First-principles data

Q: What does MS2 give for ScGaSi2O7 (C2) (remark: doubtful: it includes the strain energy of another functional's geometry)?
A: The energy of mixing from Sc2Si2O7 and Ga2Si2O7 in the C2/m structure is 3.294 meV/atom.